DFT results

With r²SCAN, we obtain for RhNiS₄ (P2₁/c, no. 14) a magnetic moment of 0.00 μB/atom.
With r2SCAN+rVV10, we obtain for Ce6BiS12 (R-3) a magnetic moment of 0.16 μB/atom.
Calculations on GaMnBiO₅ (Pbam, no. 55) with r2SCAN+U yield a magnetic moment of 0.00 μB/atom.
Calculations on PaF₄ (P4̄2₁c, no. 114) with r²SCAN yield a magnetic moment of 0.20 μB/atom.